{"formula": "the gas-phase dissociation tBuBr → tBu + Br", "case": "parent molecule: tert-butyl bromide", "xc": "ωB97M-V//ωB97X-D3(BJ)", "remark": "not checked against measurements", "bond dissociation energy at 0 K [eV]": 2.89}
{"formula": "the gas-phase dissociation Ge(OH)(OiPr) → Ge(OiPr) + OH", "xc": "PBE0-D3(BJ)//ωB97X-D3(BJ)", "remark": "not checked against measurements", "bond dissociation energy at 0 K [eV]": 4.38}
{"formula": "the gas-phase dissociation CMe2 → CMe + CH3", "xc": "ωB97M-V//ωB97X-D3(BJ)", "remark": "not checked against measurements; a ground state's spin is unsure", "bond dissociation energy at 0 K [eV]": 3.57}
{"formula": "gas-phase dissociation Mo(vinyl)F5 → MoF5 + C2H3", "xc": "B2GP-PLYP-D3(BJ)//ωB97X-D3(BJ)", "remark": "not checked against measurements", "bond dissociation energy at 0 K [eV]": 1.48}
{"formula": "the gas-phase dissociation VOF → VO + F", "xc": "ωB97M-V//ωB97X-D3(BJ)", "remark": "not checked against measurements", "bond dissociation energy at 0 K [eV]": 5.78}
{"formula": "the gas-phase dissociation PCl2(OtBu) → PCl2 + OtBu", "xc": "B2GP-PLYP-D3(BJ)//ωB97X-D3(BJ)", "remark": "not checked against measurements", "bond dissociation energy at 0 K [eV]": 3.72}
{"formula": "gas-phase dissociation Si(NMe2)2(OH) → Si(NMe2)2 + OH", "xc": "r2SCAN-D4//ωB97X-D3(BJ)", "remark": "not checked against measurements", "bond dissociation energy at 0 K [eV]": 3.60}
{"formula": "gas-phase dissociation MgMe(NH2) → MgMe + NH2", "xc": "CCSD(T)//ωB97X-D3(BJ)", "remark": "not checked against measurements", "bond dissociation energy at 0 K [eV]": 3.66}